[r²SCAN molecular dynamics] Si(100)-(2×1), with one Cl on each dimer atom, after 6.8 exchanges per nm² of Cl for F, one impact of a neutral 25 eV Ar atom, incident along the normal, on a line that passes 1.31 Å from Si 2.5 Å below the top and 0.63 Å from Si 3.8 Å below the top, slab at 0 K, depths below the host's highest atom, negative above it (remark: one trajectory, not a mean): projectile nearest-neighbour distance after 541.1 fs = 2.59 Å